Computed values

Formula; System; Theory; Remark; ΔBE(N 1s) relative to N bound to 2 C and Sn in TDMASn vapor [eV]; Initial-state N 1s binding-energy shift vs. N bound to 2 C and Sn in gas-phase TDMASn [eV]; Final-state effect in the N 1s core-level binding energy shift with respect to N coordinated to 2 C and Sn in gas-phase TDMASn [eV]
dehydrated a-SiO2 surface carrying free OH groups (1.4 per nm²) alongside strained, exposed Si atoms; "N atom (bonded to 2 C and Sn; one of 2 alike) of intact adsorbed Sn(NMe2)4, θ = 0.69 nm⁻²"; r²SCAN ΔSCF on r²SCAN+rVV10 geometries; "not checked against measurements; one small patch, and a learned potential made the glass; the surface is metastable, as it has a lower form"; 0.95; 1.51; -0.56